Computed values

When Ba₃Pb₅Si₄O₁₆ (space group Pm) is calculated with r²SCAN (remark: doubtful: the cell and its end members may not have kept one structure), the energy of mixing from Ba2SiO4 and Pb2SiO4 in the Pnma structure is -16.50 meV/atom. When a neutral native Se interstitial (Seᵢ) in ordered ZnS₀.₅Se₀.₂₅Te₀.₂₅ (space group P3m1) (simulation box of 32 atoms) is calculated with LDA, the computed widest gap near the Fermi level is 0.444 eV and the computed gap between filled and empty levels is 0.444 eV. We ran LDA on a neutral missing In atom (V_{In}) (site 2 of 3) in Sc₃In₅ (space group Cmmm) (simulation box of 32 atoms) and found that its density of states within about 0.4 eV of the Fermi level is 0.704 states/eV per atom. We ran HSE12s on a sheet of W2SeTe3 (space group P21/m) (1 layer) and found that its computed smallest direct gap is 1.469 eV. We ran vdW-DF3-opt1 on RhAu₈ (space group I4/mmm) (remark: doubtful: it includes the strain energy of another functional's geometry) and found that its formation energy is 0.05 eV per atom. When MgCu₃S₂Te₂ (space group C2) is calculated with HSE06, the density of states within about 0.4 eV of the Fermi level is 0.433 states/eV per atom. When the (110) surface of ZrIrCoZn (space group F-43m) (8.7 Å film) is calculated with HISS+SOC, the density of states within about 0.2 eV of the Fermi level is 0.289 states/eV per atom. When a (112̄0) surface slab of GdB₂ (with a thickness of about 8 Å) is calculated with r²SCAN, the computed band gap is 0.00 eV. When a (11-20) film of SrPdSb (about 9 Å thick (on the ordered crystal's own axes)) is calculated with PBEsol, the computed band gap is 0.00 eV. When Si replacing Ga (Si_{Ga}) in Ta₄GaC₃ (space group P6₃/mmc) (Si doping level: 25%) is calculated with r2SCAN+D3(BJ), the density of states within about 0.4 eV of the Fermi level is 0.309 states/eV per atom. We ran r²SCAN on Ga replacing Zn (Ga_{Zn}) in Fe₃ZnC (space group Pm3̄m) (1 of 8 replaced) and found that its lattice constant a is 3.817 Å, its mean distance from the doped site to its 12 nearest neighbours is 2.681 Å and its change in volume per atom is -0.041 %. When ordered In₀.₆Ga₀.₄N (space group I4̄m2) is calculated with HISS, the computed widest gap near the Fermi level is 1.808 eV and the computed gap between filled and empty levels is 1.808 eV.